{"formula": "h-BN", "sg": "P63/mmc", "case": "Si on B's site next to a vacancy of N, at the measured lattice, charge +1, spin 1/2, about C2 symmetry, nucleus: B with 3 N at 1.44 to 1.47 Å, 2.45 Å from the atom with the most spin, mean of 2 alike", "xc": "HSE", "quadrupole coupling eQVzz/h of ¹¹B [MHz]": 3.63, "field-gradient asymmetry η": 0.18, "net spin on the atom (in its Voronoi cell) [electrons]": 0.006, "net s spin on the atom (in its PAW sphere) [electrons]": 0.001, "net p spin on the atom (in its PAW sphere) [electrons]": 0.004}